With optB88-vdW, we obtain for substitutional Ga on the Al site in La₂Ni₄AlP₃ (P4̄m2, tetragonal) (sublattice concentration 1/4) an electronic density of states near the Fermi level (within about 0.4 eV) of 0.584 states/eV per atom.